Computed values

According to r²SCAN+U, CoNiMgF₆ (#163) (remark: without LO-TO splitting) has a top zone-centre optical mode of 545 cm⁻¹. According to r²SCAN+rVV10, NbSe2Br2 (C2/m) (at 300 K) has a lattice thermal conductivity along the a axis of 3.9 W/(m K), a lattice thermal conductivity along the b axis of 6.1 W/(m K) and a κph ∥ c of 1.2 W/(m K).